UCo$_{3}$NiB (P6/mmm, hexagonal) was studied in r2SCAN, where its net spin moment equals 0.1 Bohr magnetons per atom.

chalcopyrite LiGaTe$_{2}$ was studied in PBE, where its volume per atom equals 31 A^3/atom.

Hg$_{3}$O(SO$_{4}$) (Cm, monoclinic) (spin polarization neglected) was studied in r2SCAN, where its ρ equals 7.62 g cm⁻³ and its cohesive energy E$_{c}$ equals 2.91 eV atom⁻¹.

Within r2SCAN, NpCm$_{2}$O$_{5}$ (R$\bar{3}$m, rhombohedral) is found to have a volume per atom of 14 A^3/atom.